DFT results

When Ta$_{5}$Nb$_{2}$Ni$_{6}$ (R$\bar{3}$m, no. 166) is calculated with DFT-r2SCAN, the formation energy is -0.26 eV per atom. We ran DFT-r2SCAN on Zn substituting for Si (site 2 of 2) in SiO2 (Ibam) (1 in 12) and found that its net spin moment of the cell is 2 μB and its largest spin moment on one atom is 0.419 μB. We ran PET-OMat-S (machine-learned potential) on PdPt$_{5}$Ge$_{3}$ (Amm2, no. 38) and found that its bulk modulus is 171 GPa. We ran BEEF-vdW on MgNi$_{2}$Pd$_{2}$Ag$_{4}$ (Immm, no. 71) and found that its volume is 16.1 Å³ per atom. We ran DFT-HSE06 on In substituting for Sc in Sc6TeO12 (R-3) (1 in 12) and found that its calculated widest gap near the Fermi level is 5.343 eV and its calculated gap between filled and empty levels is 5.343 eV. When TiRu2NiAl2 (P4mm) is calculated with DFT-r2SCAN, the lattice constant a is 3.025 Å and the lattice constant c is 8.719 Å. We ran DFT-r2SCAN on the neutral point defect $\mathrm{Vac_{Rh}}$ in V$_{6}$RhGa (Pm$\bar{3}$, no. 200) (32-site supercell) and found that its mean outward shift of the defect site's first shell of neighbours is -0.042 Å and its largest shift of a host atom is 0.049 Å. We ran DFT-r2SCAN on the (0001) surface of Au2In3 (P63/mmc) (6.6 Å film) and found that its mean distance to the nearest neighbour is 2.777 Å, its distance between the film's outermost nuclei is 4.550 Å and its shortest distance between two atoms is 2.734 Å. When the point defect $\mathrm{Ga_{Pb}}$ in pyrite-type lead(IV) oxide (1 out of 8) is calculated with DFT-r2SCAN, the lattice constant a is 5.307 Å, the mean distance from the doped site to its 6 nearest neighbours is 2.040 Å and the change in volume per atom is -3.280 %. When BaCa3Pd (P63/mmc) is calculated with DFT-PBEsol, the bulk modulus is 17 GPa. We ran DFT-r2SCAN on In2Au2Sn (P21/m) and found that its volume is 24.3 Å³ per atom. We ran DFT-HSE06 on Pb$_{3}$CdSSe$_{3}$ (Cm, no. 8) and found that its formation energy is -0.59 eV per atom. We ran r2SCAN+rVV10 on a free-standing 2D crystal of monoclinic GeBiSbTe4 (Pm, no. 6) (2-layer slab) (remark: doubtful) and found that its electron affinity is 5.29 eV. We ran MS0 on the (100) face of orthorhombic yttrium indate (11.6 Å slab) and found that its ionization energy is 5.99 eV. When the point defect $\mathrm{S_{O}}$ (3-fold site) in CaH$_{2}$PbO$_{2}$Br$_{2}$ (Cm, no. 8) (1 out of 8) is calculated with DFT-PBEsol, the calculated widest gap near the Fermi level is 2.809 eV and the calculated gap between filled and empty levels is 2.809 eV. We ran DFT-PBEsol on CaY$_{2}$AlO (P4/mmm, no. 123) and found that its elastic constant C33 is 140.3 GPa, its elastic constant C44 is 57.87 GPa, its Poisson's ratio (Hill average) is 0.208, its longitudinal speed of sound in a polycrystal is 6.113 km/s, its transverse speed of sound in a polycrystal is 3.712 km/s and its elastic Debye temperature is 444.8 K.